1. m-ZrO2, point defect Ga_Zr, net spin 1 μB at charge 0 and 0 μB at charge -1: HISS (remark: the same atoms are lower as another defect; such values missed their lab check) vertical photoluminescence energy for electron capture at charge 0 3.15 eV
2. C (No. 227), B_C–H_i center, net spin 1 μB at charge -1 and 0 μB at charge -2: HSE (remark: the pair isn't bound at some charges; such energies were too low in their lab check) vertical photoluminescence energy for electron capture at charge -1 0.11 eV, vertical photoionisation energy for electron release from charge state -2 0.43 eV, photon energy of vertical emission on hole capture at charge -2, if radiative 4.87 eV, vertical photoionization energy for hole emission from charge state -1 5.19 eV
3. β-Ga2O3, point defect Pd_Ga, on the Ga site with 6 O neighbours at a mean 2.00 Å, net spin 1 μB at charge 0 and 2 μB at charge -1: HSE (remark: the host also self-traps holes; such energies were too low in their lab check) photon energy of vertical emission on hole capture at charge -1, if radiative 1.92 eV
4. diamond cubic Si, N_Si–Pt_Si center, net spin 0 μB at charge +1 and 1 μB at charge 0: r²SCAN (remark: one charge is never the lowest (negative U); such energies were too low in their lab check) vertical photoluminescence energy for electron capture at charge +1 0.35 eV, vertical photoionisation energy for electron release from charge state 0 0.53 eV, photon energy of vertical emission on hole capture at charge 0, if radiative 0.25 eV, vertical photoionization energy for hole emission from charge state +1 0.42 eV
5. zinc-blende AlAs (F-43m), vacancy of Al, net spin 1 μB at charge -2 and 0 μB at charge -3: r²SCAN (remark: such energies were too low in their lab check) vertical photoluminescence energy for electron capture at charge -2 0.33 eV, vertical photoionization energy for hole emission from charge state -2 1.48 eV
6. baddeleyite-type HfO2, V_O–H_i center, on the O site with 4 Hf neighbours at a mean 2.20 Å, net spin 1 μB at charge 0 and 0 μB at charge -1, in a metastable form at charge 0: HSE (remark: one charge is never the lowest (negative U); the host also self-traps holes; such energies were too low in their lab check) photon energy of vertical emission on hole capture at charge -1, if radiative 3.15 eV
7. sinoite (Si2N2O), point defect Cr_Si, net spin 3 μB at charge -1 and 4 μB at charge -2: HISS (remark: such values missed their lab check) vertical photoluminescence energy for electron capture at charge -1 0.95 eV, vertical photoionisation energy for electron release from charge state -2 3.07 eV, photon energy of vertical emission on hole capture at charge -2, if radiative 4.36 eV, vertical photoionization energy for hole emission from charge state -1 6.48 eV
8. bixbyite In2O3, N_O–H_i center, net spin 1 μB at charge +1 and 0 μB at charge 0, in a metastable form at charge 0: HISS (remark: one charge is never the lowest (negative U); such values missed their lab check) vertical photoluminescence energy for electron capture at charge +1 0.07 eV, vertical photoionisation energy for electron release from charge state 0 2.56 eV
9. alpha-quartz SiO2 (No. 154), P_Si–O_i center, net spin 1 μB at charge 0 and 0 μB at charge -1, in a metastable form at charge -1: HISS (remark: such values missed their lab check) vertical photoluminescence energy for electron capture at charge 0 2.77 eV, vertical photoionisation energy for electron release from charge state -1 6.22 eV, photon energy of vertical emission on hole capture at charge -1, if radiative 2.75 eV, vertical photoionization energy for hole emission from charge state 0 6.20 eV
10. MgO (Fm-3m), Nb on Mg's site, net spin 2 μB at charge +1 and 3 μB at charge 0: r²SCAN (remark: such energies were too low in their lab check) vertical photoluminescence energy for electron capture at charge +1 0.60 eV, vertical photoionisation energy for electron release from charge state 0 3.02 eV, photon energy of vertical emission on hole capture at charge 0, if radiative 2.68 eV, vertical photoionization energy for hole emission from charge state +1 5.09 eV
11. 3C-SiC, point defect Si_C, net spin 1 μB at charge +1 and 0 μB at charge 0: HSE (remark: such energies were too low in their lab check) vertical photoluminescence energy for electron capture at charge +1 1.51 eV, vertical photoionisation energy for electron release from charge state 0 2.19 eV, vertical photoionization energy for hole emission from charge state +1 0.72 eV
12. zinc blende GaAs (No. 216), Be_Ga–V_As center, net spin 1 μB at charge +1 and 0 μB at charge 0, in a metastable form at charge +1 and 0: r²SCAN (remark: one charge is never the lowest (negative U); one charge would lose its carrier to a band; such energies were too low in their lab check) vertical photoluminescence energy for electron capture at charge +1 0.38 eV, vertical photoionization energy for hole emission from charge state +1 0.58 eV
13. anatase TiO2, point defect Co_Ti, net spin 3 μB at charge +2 and 2 μB at charge +1, in a metastable form at charge +2: DD-r2SCAN (remark: the same atoms are lower as another defect; such values missed their lab check) vertical photoluminescence energy for electron capture at charge +2 2.12 eV
14. cubic Y2O3 (Ia-3), Sc on Y's site, on the Y site with 6 O neighbours at a mean 2.28 Å, net spin 0 μB at charge 0 and 1 μB at charge -1: r²SCAN (remark: the host also self-traps holes; such energies were too low in their lab check) photon energy of vertical emission on hole capture at charge -1, if radiative 3.35 eV
15. hexagonal La2O3, point defect Sn_La, net spin 1 μB at charge -2 and 0 μB at charge -3: DD-r2SCAN (remark: one charge is never the lowest (negative U); the same atoms are lower as another defect; such values missed their lab check) vertical photoluminescence energy for electron capture at charge -2 0.25 eV, vertical photoionisation energy for electron release from charge state -3 2.21 eV
16. rutile SnO2 (P42/mnm), Re on Sn's site, net spin 2 μB at charge +1 and 3 μB at charge 0: DD-r2SCAN (remark: such values missed their lab check) vertical photoluminescence energy for electron capture at charge +1 0.18 eV, vertical photoionisation energy for electron release from charge state 0 2.09 eV, photon energy of vertical emission on hole capture at charge 0, if radiative 1.90 eV, vertical photoionization energy for hole emission from charge state +1 3.81 eV
17. beta-Si3N4 (No. 176), B_Si–C_N center, on the N site with 3 Si neighbours at a mean 1.73 Å, net spin 0 μB at charge +2 and 1 μB at charge +1: r²SCAN (remark: a lower electronic state was found; one charge would lose its carrier to a band; such energies were too low in their lab check) vertical photoluminescence energy for electron capture at charge +2 3.55 eV, vertical photoionization energy for hole emission from charge state +2 1.44 eV
18. rutile GeO2 (No. 136), point defect Cr_Ge, net spin 2 μB at charge 0 and 3 μB at charge -1: DD-r2SCAN (remark: such values missed their lab check) vertical photoluminescence energy for electron capture at charge 0 2.34 eV, vertical photoionisation energy for electron release from charge state -1 4.17 eV, photon energy of vertical emission on hole capture at charge -1, if radiative 0.83 eV, vertical photoionization energy for hole emission from charge state 0 2.66 eV
19. wurtzite AlN (No. 186), point defect Pd_Al, net spin 1 μB at charge -2 and 0 μB at charge -3: HSE (remark: such energies were too low in their lab check) vertical photoluminescence energy for electron capture at charge -2 0.32 eV, vertical photoionisation energy for electron release from charge state -3 1.97 eV, photon energy of vertical emission on hole capture at charge -3, if radiative 3.63 eV, vertical photoionization energy for hole emission from charge state -2 5.28 eV
20. zinc blende GaSb (No. 216), point defect Cr_Ga, net spin 3 μB at charge 0 and 4 μB at charge -1: HISS (remark: may be a broken-symmetry spin state; such values missed their lab check) vertical photoluminescence energy for electron capture at charge 0 0.82 eV, vertical photoionization energy for hole emission from charge state 0 0.26 eV
21. tetragonal SrTiO3 (No. 140), vanadium substitutional on titanium, net spin 0 μB at charge +1 and 1 μB at charge 0: HISS (remark: depends on the cell's size; may include a distortion of the host itself; such values missed their lab check) vertical photoluminescence energy for electron capture at charge +1 0.81 eV, vertical photoionisation energy for electron release from charge state 0 3.41 eV, photon energy of vertical emission on hole capture at charge 0, if radiative 0.65 eV, vertical photoionization energy for hole emission from charge state +1 3.25 eV
22. HfZrO4 (Pc), interstitial N, net spin 1 μB at charge +2 and 0 μB at charge +1, in a metastable form at charge +1: HISS (remark: such values missed their lab check) vertical photoluminescence energy for electron capture at charge +2 2.44 eV, vertical photoionisation energy for electron release from charge state +1 6.03 eV
23. ZrSiO4 (I41/amd), N on O's site, net spin 2 μB at charge +3 and 1 μB at charge +2, in a metastable form at charge +2: r²SCAN (remark: one charge is never the lowest (negative U); the same atoms are lower as another defect; such energies were too low in their lab check) vertical photoluminescence energy for electron capture at charge +3 2.59 eV, vertical photoionization energy for hole emission from charge state +3 2.64 eV
24. cubic Sc2O3, point defect N_O, net spin 1 μB at charge +2 and 0 μB at charge +1: DD-r2SCAN (remark: such values missed their lab check) vertical photoluminescence energy for electron capture at charge +2 2.94 eV, vertical photoionisation energy for electron release from charge state +1 5.69 eV, photon energy of vertical emission on hole capture at charge +1, if radiative 1.02 eV, vertical photoionization energy for hole emission from charge state +2 3.77 eV